DFT results

RuAl(110) (clean surface), F atom (bonded to Al and Ru of the surface) of reacted SiF4 (split into F3Si (on Ru) and F (on Al and Ru)), coverage 1.00 per nm² by PBEsol ΔSCF on r²SCAN+rVV10 geometries (remark: not checked against measurements; other products may be lower) => chemical shift of the fluorine 1s binding energy relative to fluorine bonded to silicon in SiF₄ vapour, corrected by adding the work function of the adsorbate-free surface -5.43 eV
isolated slab with 5 metal-atom layers built from bulk non-polar Pbcn HfO₂ in the (111) orientation, indexed on a 4.9 × 5.7 × 5.2 Å cell, with 1 HF taken up on each face per 48 Å² cell by one-shot HSE06 on r²SCAN+rVV10 orbitals and geometries (remark: not checked against measurements; sensitive to the arrangement of H; the k-mesh can miss a band edge) => VBM depth below the mean vacuum level of the two faces 8.39 eV, mean of the top- and bottom-surface EAs 2.13 eV, theoretical energy gap (counting any surface states) 6.25 eV